DFT (r2SCAN) run on amorphous InGaZnO4 of low density (4.75 g/cm³), In atom (bonded to 5 O; 3.65 Å from the defect) at interstitial H (charge +1; as a hydroxyl; nearest metals Ga at 2.6 Å, In at 2.8 Å, Ga at 2.9 Å, Zn at 3.0 Å and Zn at 3.4 Å) (remark: not checked against measurements; a learned potential made the glass; without the cell's charged background, about 0.2 eV higher per unit of positive charge; with the core hole its sign may differ) finished: initial-state In 1s binding energy relative to the average for indium in the defect-free film = -0.19 eV, initial-state contribution to the In 1s binding energy shift, referenced to the same atom with no defect present = 0.10 eV
DFT (r2SCAN) run on a-In-Ga-O (cation ratio In:Ga = 3:1), In atom (with a share of the trapped electrons; neighbours O at 2.12, 2.22, 2.24, 2.27 and 2.61 Å; nearest metal In at 2.79 Å; 5.37 Å from the defect) at an O vacancy holding one H (charge -1; as H on metal; the missing O was bonded to 3 In and 1 Ga; nearest metals Ga at 1.6 Å, In at 2.3 Å, In at 2.6 Å, In at 3.0 Å and In at 3.6 Å) (remark: not checked against measurements; a learned potential made the glass; it may ionize in a larger cell; metals trap two of the electrons, and in HSE06 such forms are almost never as stable as charge +1; without the cell's charged background, about 0.2 eV higher per unit of positive charge; with the core hole its sign may differ) finished: initial-state In 1s binding energy relative to the average for indium in the defect-free film = 0.26 eV, initial-state contribution to the In 1s binding energy shift, referenced to the same atom with no defect present = -0.28 eV
DFT (r2SCAN) run on amorphous In-Ga-Zn-O (In:Ga:Zn = 3:1:2), In atom (bonded to 5 O and 1 H; to 6 O without the defect; 2.29 Å from the defect) at an O vacancy holding two H (charge +2; as one H on metal and a hydroxyl; the missing O was bonded to 2 In and 1 Ga; nearest metals In at 2.1 Å, In at 2.4 Å, Ga at 2.4 Å, Ga at 3.2 Å and Zn at 3.5 Å) (remark: not checked against measurements; a learned potential made the glass; without the cell's charged background, about 0.2 eV higher per unit of positive charge; with the core hole its sign may differ) finished: initial-state In 1s binding energy relative to the average for indium in the defect-free film = 0.37 eV, initial-state contribution to the In 1s binding energy shift, referenced to the same atom with no defect present = 0.27 eV